At the transition-state theory on RPBE//r2SCAN+rVV10 level, the etch step (*O)3Si(CH3) + HF(g) + NH3(g) → (*O)2SiF(CH3) + *OH + NH3(g) (HF breaking the Si-O back bond, with NH3 as the proton's relay) on α-cristobalite SiO2(101) with 4.9 Si-CH3 per nm² (1.63 nm² cell) (remark: r2SCAN+rVV10 missed its lab check on barriers; the saddle may be that of another motion) shows a log10 of the rate constant in s⁻¹ for passage from the adsorbed state through the TS at 25 °C of -18.9, a log10 of the rate constant in s⁻¹ for passage from the adsorbed state through the TS at 250 °C of -6.1 and a log10 of the rate constant in s⁻¹ for passage from the adsorbed state through the TS at 600 °C of 0.6. At the transition-state theory on HSE06-D3(BJ)//r2SCAN+rVV10 with a ωB97M-V cluster correction level, the reaction N-H* + N-Ti(OiPr)3* → (N)2Ti(OiPr)2* + iPrOH (later ligand exchange; following N-H* + Ti(OiPr)4 → N-Ti(OiPr)3* + iPrOH; the grafted Ti is bonded to one NH of the surface) on β-Si3N4(0001) terminated with 6.0 NH2 and 6.0 NH groups per nm² (1.50 nm² cell) (remark: r2SCAN+rVV10 missed its lab check on barriers; may be largely strain; the products lie above the transition state) shows a decimal log of the per-second rate constant for surmounting the reaction barrier at 100 °C of -3.1, a decimal log of the per-second rate constant for surmounting the reaction barrier at 200 °C of 0.1, a decimal log of the per-second rate constant for surmounting the reaction barrier at 300 °C of 2.2 and a decimal log of the per-second rate constant for surmounting the reaction barrier at 400 °C of 3.7.